Simulation summary

* HfGe5N8 in #82: r²SCAN unit-cell parameter a 6.962 Å, lattice parameter c 6.918 Å, D_calc 6.474 g/cm³, mean nearest-neighbor separation 1.856 Å
* Sb3GaSe4Te2, nanosheet: GGA-PBE (remark: doubtful) ionisation energy 5.1 eV
* Ruddlesden–Popper Li2SrNb2O7 in #63, -0.75% biaxial strain in the (001) plane: HSE06@PBE computed E_gap 3.7 eV
* YScGaN3 in P3m1, -1.2% biaxial strain in the (0001) plane: HSE computed lowest direct band-gap energy E_dir 2.834 eV
* vacancy-ordered double perovskite Rb2SnCl6 in Fm-3m: GGA-PBE (remark: doubtful) hole effective mass (harmonic mean over directions) 1.839 m_0
* In2GaAlO6 in #146: GGA-PBE ΘD (elastic) 526.6 K
* MgVFeO4 in #63: r²SCAN maximum site-projected spin moment 3.590 Bohr magnetons
* Cr2AgTe4 in Fd-3m, +1% biaxial strain in the (001) plane, other dimensions held: GGA-PBEsol mean nearest-neighbor separation 2.701 Å, shortest Te nearest-neighbour distance 2.700 Å, longest Te bond length in the first coordination shell 2.705 Å
* GeSc2Te4, sheet, +1.2% biaxial strain in its plane: rev-vdW-DF2 E_strained − E_unstrained 1.585 meV per atom, mean in-plane 2D stress (positive = tensile) 1.323 N/m
* WMo2 in #164, +2.4% biaxial strain in the (0001) plane: GGA-PBEsol DOS within ~0.2 eV of EF 0.583 states/eV per atom, average band velocity magnitude at EF 7.133 10⁵ m/s, E_strained − E_unstrained 24.16 meV per atom, average of the two in-plane principal stresses (tension taken as positive) 10.56 GPa
* Mg4CdZnO6 in #10, at 16 GPa: GGA-PBEsol softest optical mode frequency at q = 0 (negative if unstable) 132.9 cm^-1, average high-frequency dielectric constant 3.772, zero-frequency electronic refractive index (directional average) 1.942
* Ge3Ga2S6 in #160: rev-vdW-DF2 formation energy per atom -0.5 eV/atom